TaOBr3 (C2/m) by r2SCAN meta-GGA => electron effective mass m* 1.99 m_0